We ran r²SCAN on Fe6PdCuAl8 (P4/mmm) and found that its modulus of rigidity is 89 GPa and its Young's modulus is 217 GPa. We ran GGA-PBEsol on NbCoGe (niobium cobalt germanide) (P4/nmm) and found that its modulus of rigidity is 98 GPa and its Young's modulus is 255 GPa. We ran r²SCAN on LiMgHfNbO6 (R3) and found that its modulus of rigidity is 62 GPa and its Young's modulus is 161 GPa. When KNb2Fe4P4 (potassium niobium iron phosphide) (I4/mmm) is calculated with r²SCAN, the modulus of rigidity is 53 GPa and the Young's modulus is 134 GPa. When BiHg3Se4Br (P63mc) is calculated with r2SCAN+rVV10, the modulus of rigidity is 15 GPa and the Young's modulus is 38 GPa. We ran r²SCAN on ZrTiVMnGe2 (Pmc21) and found that its modulus of rigidity is 82 GPa and its Young's modulus is 202 GPa. When ScNi2Si2 (scandium nickel silicide) (I4/mmm) is calculated with r²SCAN, the modulus of rigidity is 68 GPa and the Young's modulus is 178 GPa. We ran r2SCAN+U on Ni3Fe8TeO18 (Pc) and found that its modulus of rigidity is 86 GPa and its Young's modulus is 225 GPa. When MoTcP2 (Pmm2) is calculated with r²SCAN, the modulus of rigidity is 116 GPa and the Young's modulus is 299 GPa. We ran r²SCAN on MgPd3 (P63/mmc) and found that its modulus of rigidity is 22 GPa and its Young's modulus is 63 GPa. When SbAsTe2Se (R3m) is calculated with r2SCAN+rVV10, the modulus of rigidity is 21 GPa and the Young's modulus is 52 GPa. When Ru4B5 (P63/mmc) is calculated with r²SCAN, the modulus of rigidity is 189 GPa and the Young's modulus is 473 GPa. We ran GGA-PBEsol on intermetallic Ti3RePt (I4mm) and found that its modulus of rigidity is 89 GPa and its Young's modulus is 231 GPa. When Cu2GeO4 (I41/a) is calculated with r2SCAN+U, the modulus of rigidity is 44 GPa and the Young's modulus is 116 GPa. We ran r²SCAN on La3Th3PaO13 (R3) and found that its modulus of rigidity is 72 GPa and its Young's modulus is 188 GPa. When Mg3Fe2Ga4Te12 (magnesium iron gallium telluride) (I-42m) is calculated with r2SCAN+rVV10, the modulus of rigidity is 15 GPa and the Young's modulus is 38 GPa. We ran r²SCAN on Mn2TiGe (manganese titanium germanide) (Fm-3m) and found that its modulus of rigidity is 53 GPa and its Young's modulus is 134 GPa. When Cu5O4 (copper oxide) (C2/m) is calculated with r2SCAN+U, the modulus of rigidity is 32 GPa and the Young's modulus is 89 GPa. When copper iron diselenide (P1) is calculated with r2SCAN+rVV10, the modulus of rigidity is 19 GPa and the Young's modulus is 54 GPa. When K3Mn5Al2Ge2O18 (C2/m) is calculated with r2SCAN+rVV10, the modulus of rigidity is 57 GPa and the Young's modulus is 147 GPa. When LiMn2N3 (lithium manganese nitride) (R-3m) is calculated with r²SCAN, the modulus of rigidity is 61 GPa and the Young's modulus is 155 GPa. We ran r²SCAN on Zr3Be3Si2B (P-62m) and found that its modulus of rigidity is 137 GPa and its Young's modulus is 316 GPa. We ran r2SCAN+rVV10 on SnSe2 (Pa-3) and found that its modulus of rigidity is 2 GPa and its Young's modulus is 6 GPa. When Zr3Nb4N8 (zirconium niobium nitride) (Cm) is calculated with r²SCAN, the modulus of rigidity is 170 GPa and the Young's modulus is 419 GPa.